{"formula": "HgZn2Sn3P6", "sg": "P-4m2", "case": "Nb_Sn defect (site 2 of 2), substituted fraction x = 1/6", "xc": "r2SCAN", "remark": "doubtful: the moment doesn't fit the electron count, so bands are partly filled on this k-mesh", "M_tot per cell [Bohr magnetons]": 0.778, "largest single-site spin moment (m_max) [Bohr magnetons]": 0.587}
{"formula": "Hf3TiO8", "sg": "I-42m", "case": "neutral H_i defect, simulation box of 24 atoms", "xc": "r2SCAN", "M_tot per cell [Bohr magnetons]": 1, "largest single-site spin moment (m_max) [Bohr magnetons]": 0.597}
{"formula": "Cu2ScGaO4", "sg": "P-3m1", "case": "neutral Ga_i defect, simulation box of 32 atoms", "xc": "B3LYP", "remark": "doubtful", "M_tot per cell [Bohr magnetons]": 0.500, "largest single-site spin moment (m_max) [Bohr magnetons]": 0.085}
{"formula": "Ag2PbO2", "sg": "C2/c", "case": "N substituting for O, 12.5% N", "xc": "PBE", "remark": "doubtful: the moment doesn't fit the electron count, so bands are partly filled on this k-mesh", "M_tot per cell [Bohr magnetons]": 0.779, "largest single-site spin moment (m_max) [Bohr magnetons]": 0.252}
{"formula": "2H-molybdenum diselenide", "sg": "P6_3/mmc", "case": "Ta_Mo defect, +3.6% biaxial strain in the (0001) plane, 1/8 doping", "xc": "rev-vdW-DF2", "remark": "doubtful", "M_tot per cell [Bohr magnetons]": 0.204, "largest single-site spin moment (m_max) [Bohr magnetons]": 0.037}
{"formula": "GeSi2N4", "sg": "P2_1/m", "case": "Al_Ge defect, substituted fraction x = 1/4", "xc": "revPBE+D3", "remark": "doubtful", "M_tot per cell [Bohr magnetons]": 0.017, "largest single-site spin moment (m_max) [Bohr magnetons]": 0.006}
{"formula": "boron antimonide", "case": "Ge_B defect in a sheet, substituted fraction x = 1/16", "xc": "PBEsol", "M_tot per cell [Bohr magnetons]": 1, "largest single-site spin moment (m_max) [Bohr magnetons]": 0.095}
{"formula": "InGaCdO4", "sg": "R3m", "case": "neutral V_In defect, simulation box of 28 atoms", "xc": "PBE", "M_tot per cell [Bohr magnetons]": 3, "largest single-site spin moment (m_max) [Bohr magnetons]": 0.399}